Simulation summary

formula  symmetry  method  result
BaCa2As2  P-3m1  r²SCAN+rVV10  rms displacement along one axis at 298 K (Ba) 0.109 Å; rms displacement along one axis at 298 K (Ca) 0.107 Å; rms displacement along one axis at 298 K (As) 0.103 Å
beta-zinc orthoarsenite  -  r2SCAN  rms displacement along one axis at 298 K (Zn) 0.110 Å; rms displacement along one axis at 298 K (As) 0.103 Å; rms displacement along one axis at 298 K (O) 0.123 Å
CrPSeS3  C2/m  r²SCAN+rVV10  rms displacement along one axis at 298 K (Cr) 0.092 Å; rms displacement along one axis at 298 K (P) 0.093 Å; rms displacement along one axis at 298 K (Se) 0.096 Å; rms displacement along one axis at 298 K (S) 0.106 Å
Na2PdS2  Cmc21  r2SCAN  rms displacement along one axis at 298 K (Na) 0.142 Å; rms displacement along one axis at 298 K (Pd) 0.092 Å; rms displacement along one axis at 298 K (S) 0.107 Å
ZnBeS2  P3m1  r2SCAN  rms displacement along one axis at 298 K (Zn) 0.094 Å; rms displacement along one axis at 298 K (Be) 0.094 Å; rms displacement along one axis at 298 K (S) 0.081 Å
CdCl2-type NiCl2  R-3m  r²SCAN+U+rVV10  rms displacement along one axis at 298 K (Ni) 0.101 Å; rms displacement along one axis at 298 K (Cl) 0.105 Å
Cu2B2Se3S  C2  r2SCAN  rms displacement along one axis at 298 K (Cu) 0.102 Å; rms displacement along one axis at 298 K (B) 0.080 Å; rms displacement along one axis at 298 K (Se) 0.073 Å; rms displacement along one axis at 298 K (S) 0.074 Å
sodium octafluoroprotactinate(V) (Na3PaF8)  I4/mmm  r2SCAN  rms displacement along one axis at 298 K (Na) 0.122 Å; rms displacement along one axis at 298 K (Pa) 0.082 Å; rms displacement along one axis at 298 K (F) 0.125 Å